First-principles data

compound & case & method & remark & result \\
\hline
amorphous oxide of In and Ga in the atomic ratio 1:5 & Ga atom (bonded to 4 O at 1.83 to 1.86 Å) (the 3rd highest in coupling of 3 such), no defects, quench #3 & HSE06 on r2SCAN geometries & such values missed their lab check; a learned potential made the glass & ⁷¹Ga NMR quadrupolar coupling parameter C_Q 8.3 MHz \\
amorphous 2:3:1 indium-gallium-zinc oxide & Ga atom (bonded to 4 O; 3.96 Å from the defect) at interstitial H (charge -1; as a hydroxyl; nearest metals Ga at 2.6 Å, Ga at 2.6 Å, Ga at 2.8 Å, Ga at 3.4 Å and Zn at 3.4 Å) & DFT-r2SCAN & such values missed their lab check; a learned potential made the glass; it may ionize in a larger cell; metals trap two of the electrons, and in HSE06 such forms are almost never as stable as charge +1 & ⁷¹Ga NMR quadrupolar coupling parameter C_Q 17.2 MHz; EFG asymmetry parameter η 0.59 \\
amorphous 3:2:1 indium-gallium-zinc oxide & Ga atom (bonded to 4 O; 3.76 Å from the defect) at interstitial H (charge -1; as a hydroxyl; nearest metals Ga at 2.5 Å, In at 2.6 Å, Zn at 2.6 Å, Zn at 3.0 Å and In at 3.1 Å) & HSE06 on r2SCAN geometries & such values missed their lab check; a learned potential made the glass; it may ionize in a larger cell; metals trap two of the electrons, and in HSE06 such forms are almost never as stable as charge +1; includes a lasting rearrangement of the glass & ⁷¹Ga NMR quadrupolar coupling parameter C_Q 17.1 MHz \\
amorphous Ga-Zn oxide (Ga:Zn = 1:1) & Ga atom (bonded to 4 O; 3.63 Å from the defect) at an O vacancy holding two H (charge 0; as two H on metals; the missing O was bonded to 2 Ga and 1 Zn; nearest metals Ga at 1.7 Å, Ga at 2.9 Å, Ga at 3.1 Å, Zn at 3.6 Å and Ga at 3.7 Å) & LAK on r2SCAN geometries & such values missed their lab check; a learned potential made the glass; includes a lasting rearrangement of the glass & ⁷¹Ga NMR quadrupolar coupling parameter C_Q 8.6 MHz \\
amorphous 1:4:1 indium-gallium-zinc oxide & Ga atom (with a share of the trapped electrons; neighbours O at 1.85, 1.89 and 1.91 Å; nearest metal Ga at 2.60 Å; 1.71 Å from the defect) at an O vacancy (charge 0; the missing O was bonded to 3 Ga; nearest metals Ga at 1.4 Å, Ga at 1.7 Å, Ga at 2.4 Å, Ga at 3.5 Å and In at 3.6 Å) & DFT-r2SCAN & such values missed their lab check; a learned potential made the glass & ⁷¹Ga NMR quadrupolar coupling parameter C_Q -20.5 MHz; EFG asymmetry parameter η 0.35 \\
amorphous In-Ga oxide (In:Ga = 1:2) & Ga atom (bonded to 4 O at 1.80 to 1.91 Å) (the 2nd highest in coupling of 3 such), defect-free, quenched sample 7 & HSE06 on r2SCAN geometries & such values missed their lab check; a learned potential made the glass & ⁷¹Ga NMR quadrupolar coupling parameter C_Q 16.0 MHz \\
amorphous oxide of Ga and Zn in the atomic ratio 2:1 & Ga atom (bonded to 4 O; 2.94 Å from the defect) at an O vacancy holding one H (charge +1; as H on metal; the missing O was bonded to 3 Ga; nearest metals Ga at 1.8 Å, Ga at 1.9 Å, Ga at 2.9 Å, Ga at 3.5 Å and Zn at 3.5 Å) & DFT-r2SCAN & such values missed their lab check; a learned potential made the glass & ⁷¹Ga NMR quadrupolar coupling parameter C_Q 26.3 MHz; EFG asymmetry parameter η 0.51 \\
amorphous oxide of Ga and Zn in the atomic ratio 5:1 & Ga atom (bonded to 4 O; 3.41 Å from the defect) at an O vacancy holding one H (charge -1; as H on metal; the missing O was bonded to 3 Ga; nearest metals Ga at 1.6 Å, Ga at 2.1 Å, Ga at 2.2 Å, Zn at 3.2 Å and Ga at 3.6 Å) & DFT-r2SCAN & such values missed their lab check; a learned potential made the glass; metals trap two of the electrons & ⁷¹Ga NMR quadrupolar coupling parameter C_Q -21.8 MHz; EFG asymmetry parameter η 0.52 \\
amorphous-phase Ga$_{2}$O$_{3}$ & Ga atom (bonded to 5 O; 3.74 Å from the defect) at an O vacancy (charge +2; the missing O was bonded to 3 Ga; nearest metals Ga at 2.2 Å, Ga at 2.5 Å, Ga at 2.5 Å, Ga at 3.0 Å and Ga at 3.6 Å) & LAK on r2SCAN geometries & such values missed their lab check; a learned potential made the glass; the sign means little, as η is near 1 & ⁷¹Ga NMR quadrupolar coupling parameter C_Q -5.7 MHz \\
amorphous oxide of In and Ga in the atomic ratio 2:1 & Ga atom (bonded to 4 O; 2.94 Å from the defect) at interstitial H (charge -1; as a hydroxyl; nearest metals Ga at 2.5 Å, In at 2.5 Å, In at 2.9 Å, In at 2.9 Å and Ga at 2.9 Å) & LAK on r2SCAN geometries & such values missed their lab check; a learned potential made the glass; metals trap two of the electrons, and in HSE06 such forms are almost never as stable as charge +1; includes a lasting rearrangement of the glass & ⁷¹Ga NMR quadrupolar coupling parameter C_Q -14.8 MHz \\